{"formula": "TaSr₂O₄", "sg": "I4/mmm", "xc": "r²SCAN", "formation energy [eV per atom]": -3.09}